With SevenNet-0 (machine-learned potential), we obtain for rhombohedral Y₂Ga₂Se (R-3m) a ΔHf of -1.15 eV per atom. With PBEsol, we obtain for tetragonal AgRa₂ReS₂O₄ (I4/mmm) a ΔHf of -1.52 eV per atom. Calculations on orthorhombic CrSn₂ (Fddd) with PBEsol (remark: not the ground state) yield a ΔHf of 0.34 eV per atom. With HSE06, we obtain for orthorhombic Mg₂InCuAl₃Ge₂ (Amm2) a ΔHf of -0.08 eV per atom. Calculations on Sc4CSe3 (I4/mmm) with PBEsol yield a ΔHf of -1.38 eV per atom. Calculations on orthorhombic Pd₄Au₃ (Immm) with PET-MAD-S 1.6 (machine-learned potential) yield a ΔHf of -0.07 eV per atom. With PET-OMat-S (machine-learned potential), we obtain for tetragonal Fe₄CoGa (P4/mmm) a ΔHf of -0.05 eV per atom. With HSE06, we obtain for orthorhombic TaWAs₂ (Amm2) (remark: doubtful: it includes the strain energy of another functional's geometry) a ΔHf of -0.22 eV per atom.